First-principles data

DFT-PBE run on KSbP₂S₇ in C2, neutral sulfur-site vacancy (site 1 of 4), 33 atoms per supercell finished: mean radial shift ⟨Δr⟩ of the defect's first neighbours (negative if inward) = -0.430 Å, max. displacement of host atoms = 1.302 Å